First-principles data

hexagonal Bi₂Si₃O₉ (P6₃/m) (-2.4% uniaxial strain along [1-100]) was studied in M11, where its calculated smallest direct gap equals 10.53 eV.
Within LDA, CuAgB2Se4 (I-4) is found to have a volume of 17.2 Å³ per atom.
Within OFR2, chalcopyrite AgInSe2 (I-42d) (+1% biaxial strain in the (110) plane) is found to have an energy relative to the unstrained cell of 1.057 meV/atom and a mean in-plane stress, positive in tension of 0.715 GPa.
WAlO4 (Immm) (at 15 GPa) was studied in MS-B86bl (remark: doubtful: the cells may differ in a second way, such as a distortion that only some of them made, so their differences needn't come from the stated change), where its density of states within about 0.4 eV of the Fermi level equals 0.477 states/eV per atom.
tetragonal InAl₄P₄As (I4̄) was studied in LDA, where its hole mass (harmonic mean over directions) equals 0.296 m_e.
rhombohedral HfTi₃C₃Si (R3m) was studied in PBEsol, where its formation energy equals -0.88 eV per atom.
tetragonal RuCuZn₂ (P4/mmm) was studied in r2SCAN, where its formation energy equals -0.13 eV per atom.
Within r2SCAN, cubic Cs₃TbF₆ (Fm3̄m) is found to have a calculated band gap of 1.61 eV.
Y5FeAg4 (P4/mmm) was studied in HSE06, where its calculated band gap equals 0.00 eV.
Within vdW-DF2, Sn4Ge5Si5 (R3m) (-1% biaxial strain in the (0001) plane) is found to have an energy relative to the unstrained cell of 2.088 meV/atom and a mean in-plane stress, positive in tension of -1.127 GPa.
CS2 (Pa-3) was studied in rev-vdW-DF2, where its hole mass (harmonic mean over directions) equals 1.607 m_e, its shear modulus (Hill average) equals 3.06 GPa, its Young's modulus (Hill average) equals 7.96 GPa, its elastic constant C11 equals 9.41 GPa and its elastic constant C12 equals 5.24 GPa.
Within LDA, SrMg2Pt (Cmcm) is found to have a volume of 23.3 Å³ per atom.